Be4CdZn3Te8 (space group P3m1), neutral Be vacancy (site 1 of 4), 48-atom cell by r²SCAN (remark: doubtful: the moment doesn't fit the electron count, so bands are partly filled on this k-mesh) => total spin moment per cell 1.125 μB, max. atomic spin moment m_s 0.146 μB
tetragonal BeCd2SeTe2 (space group I-4m2), (100) face, 10.6 Å film by MS0 => EA 3.61 eV
rhombohedral KScTl2I6 (space group R3), neutral Tl(i), 30-atom cell by GGA-PBEsol => total spin moment per cell 1 μB, max. atomic spin moment m_s 0.426 μB
monoclinic YCuO2 (space group C2/m) by GGA-PBEsol => mean atomic volume 15.0 A^3/atom